Q: What does r²SCAN+rVV10 give for a gain peak (mostly the antisymmetric N-C stretch of CH3 bonded to N; the higher in wavenumber of 2 such) in the infrared difference spectrum (after less before, reacting groups only, field normal to the surface, 20 cm-1 line width) of the step Hf-O-H* + SiH(NMe2)3 → Hf-O-SiH(NMe2)2* + HNMe2 (earlier: HfCl4 binds at O-H and loses Cl as HCl, then H2O replaces the grafted group's Cl with OH, releasing HCl (three times)) on hydroxylated α-cristobalite SiO₂(101) (single silanols, 4.9 OH/nm²) (computational cell 1.6 nm² in area) (remark: not checked against measurements; the product may have lower forms)?
A: The IR band strength gained per cell, quoted for a single line with the same peak height is 62 km/mol.